Computed values

r²SCAN+rVV10 run on LiF(100), ligand transfer F* + Hacac → acac* + HF, which hands acac to a top Li atom (originally bonded to 5 F), 1.18 nm² cell (remark: the saddle may be that of another motion) finished: r(O-Li) at the TS, bond formed = 1.95 angstrom, r(H-F) at the TS, bond formed = 0.96 angstrom, hydrogen-oxygen distance in the transition-state geometry, for the bond that breaks = 2.33 angstrom, ω_imag at the TS, lower bound on its absolute value = 517 cm⁻¹